First-principles data

Compound  Space group  System  Method  Remark  Result  experimental value
Al2TaNbO8  C2  neutral Al vacancy (site 1 of 2), 24-atom cell  PBEsol+SOC  -  theoretical widest band gap in the vicinity of the Fermi level 2.340 eV; theoretical energy of the lowest unoccupied state relative to the highest occupied state 0.000 eV  -
AgNb$_{2}$F$_{12}$  -  freestanding sheet  r2SCAN  -  theoretical widest band gap in the vicinity of the Fermi level 4.004 eV; theoretical energy of the lowest unoccupied state relative to the highest occupied state 0.000 eV  -
chalcopyrite GaCuSe$_{2}$  -  Mo-on-Ga substitution (MoGa), 25% Mo  HSE06  -  theoretical widest band gap in the vicinity of the Fermi level 0.550 eV; theoretical energy of the lowest unoccupied state relative to the highest occupied state 0.550 eV; M$_{tot}$ per cell 1 μ_B; highest spin moment of any atom 0.834 μ_B  undoped GaCuSe2 (I-42d): band gap = 1.63 eV
CdZn7O8  Pmm2  neutral O vacancy (site 2 of 5), 32-atom cell  CAM-B3LYP  -  theoretical widest band gap in the vicinity of the Fermi level 4.160 eV; theoretical energy of the lowest unoccupied state relative to the highest occupied state 4.160 eV  -
HfTiGe2O8  Cm  neutral Ge interstitial, 36-atom cell  DD-PBE0  -  theoretical widest band gap in the vicinity of the Fermi level 2.790 eV; theoretical energy of the lowest unoccupied state relative to the highest occupied state 2.790 eV; M$_{tot}$ per cell 2 μ_B; highest spin moment of any atom 0.724 μ_B  -
CuAl2Se3I  Cm  Cd substituting for Cu, 25% Cd  HSE06  -  theoretical widest band gap in the vicinity of the Fermi level 2.159 eV; theoretical energy of the lowest unoccupied state relative to the highest occupied state 0.000 eV  -
Al$_{2}$Mg$_{2}$CaN$_{4}$  Cm  neutral Ca-on-Mg antisite (CaMg) (4-fold site), 27-atom cell  DD-RSH-CAM  -  theoretical widest band gap in the vicinity of the Fermi level 4.034 eV; theoretical energy of the lowest unoccupied state relative to the highest occupied state 4.034 eV  -
Na3InCl6  R-3  neutral Cl vacancy, 30-atom cell  HSE06  -  theoretical widest band gap in the vicinity of the Fermi level 2.651 eV; theoretical energy of the lowest unoccupied state relative to the highest occupied state 1.230 eV; M$_{tot}$ per cell 1 μ_B; highest spin moment of any atom 0.388 μ_B  -
BeZn3Se4  R3m  Sb substituting for Se (site 4 of 4), 1 in 16  HSE06  doubtful: the run may have ended in a false, metastable or unconverged electronic or spin state  theoretical widest band gap in the vicinity of the Fermi level 1.706 eV; M$_{tot}$ per cell 0.000 μ_B; highest spin moment of any atom 0.000 μ_B  -
Ga$_{7}$Te$_{10}$  R32  Li-on-Te substitution (LiTe) (site 3 of 5), 1 in 20  optB88-vdW  -  theoretical widest band gap in the vicinity of the Fermi level 0.528 eV; theoretical energy of the lowest unoccupied state relative to the highest occupied state 0.000 eV  -
SnPb$_{3}$S$_{4}$  P2$_{1}$/m  Sb-on-Pb substitution (SbPb) (site 2 of 3), 1 in 12  LDA  -  theoretical widest band gap in the vicinity of the Fermi level 0.271 eV; theoretical energy of the lowest unoccupied state relative to the highest occupied state 0.000 eV  -
ordered GaSe$_{0.25}$S$_{0.75}$  P$\bar{6}$m2  -  DD-r2SCANH  -  theoretical widest band gap in the vicinity of the Fermi level 2.545 eV; theoretical energy of the lowest unoccupied state relative to the highest occupied state 2.545 eV  -